First-principles data

formula; system; theory; effective mass of electrons [m0]
HfTi₃Se₆S₂; isolated sheet, in the HfSn₃Se₆S₂ lattice; r2SCAN; 0.41